Calculated properties

At the r2SCAN level, Li2AgBiBr6 (R3) (+3% biaxial strain in the (0001) plane, other dimensions held) shows an energy relative to the unstrained structure of 8.187 meV/atom and an avg. in-plane stress (+ = tension) of 1.463 GPa.
According to r2SCAN, Cu5Sn (C2) has a cell volume per atom of 13 Å3/atom.